Computed values

We ran rSCAN on CsRbNi2Cl6 (P-6m2, No. 187) (remark: doubtful: it includes the strain energy of another functional's geometry) and found that its ΔH_mix relative to CsNiCl3 (P63/mmc) and RbNiCl3 (P63/mmc) is 2.537 meV per atom.